Compound; Space group; System; Method; Theoretical bandgap energy [eV]
In6P4SbAs; C222, orthorhombic; -; HSE06; 0.77
In6Ca2SiGe; Amm2, orthorhombic; -; HSE06; 0.00
Sn8Ge3C5; Pm, monoclinic; -; SG4; 0.00
B8P6SbAs; Amm2, orthorhombic; -1.2% uniaxial deformation along [001]; TM; 0.90
InIrZrMg; F-43m, cubic; -; HSE06; 1.13
NiLa2Sb; Pnma, orthorhombic; +2% uniaxial deformation along [001]; v2-sregTM; 0.00
Zn7CdO8; P3m1, trigonal; -; PBEsol+D3; 0.30
Y3RuSn3Ge2; P-62m; +1.5% uniaxial strain along [1-100], other dimensions held; HSE06; 0.00